Computed values

Compound, Symmetry, System, Method, Average DOS within approximately ±0.2 eV of the Fermi level [states/eV per atom]
(100) ZrTaIr₂Si₂ surface, Pmn2₁, 7.7-Å-thick slab, DFT-PBEsol, 0.684